Q: What does r2SCAN+rVV10 give for MoCl<sub>5</sub> on 2×1-reconstructed Si<sub>0.5</sub>Ge<sub>0.5</sub>(100) with both atoms of each dimer capped by one H (non-dissociative adsorption, θ = 0.82 nm⁻²) (remark: one random arrangement of the alloy; a bond of the surface opens)?
A: The shortest bond from adsorbate Mo to surface Ge is 2.63 Å, the shortest bond from adsorbate Cl to surface Ge is 2.35 Å and the largest change in Mo-Cl bond length on adsorption is 0.329 Å.